First-principles data

We ran r2SCAN+rVV10 on the reaction O-H* + HfCl4 → O-HfCl3* + HCl at a full inhibitor layer of acetic acid (bound by AcOH + OH* → C2H3O2* + H2O; 0.7 per nm²) on methylated amorphous SiO2 with 2.8 Si-CH3/nm² and 1.4 OH/nm² (model of SiOCH) (lateral cell area: 1.45 nm²) (remark: one patch of a glass that a learned potential made; the slab may have a lower form) and found that its Bader net atomic charge of the reacting O at the saddle point is -1.48 e, its Bader net atomic charge of the reacting H at the saddle point is 0.45 e, its Bader net atomic charge of the reacting Hf at the saddle point is 2.48 e and its Bader net atomic charge of the reacting Cl at the saddle point is -0.48 e.